DFT results

[PBEsol+SOC] Ag₂Ti (Cmcm, #63) (remark: not the ground state): total magnetic moment per atom = 0.19 μ_B/atom
[PBEsol] Co₃TiScLu (C2/m, #12): total magnetic moment per atom = 0.17 μ_B/atom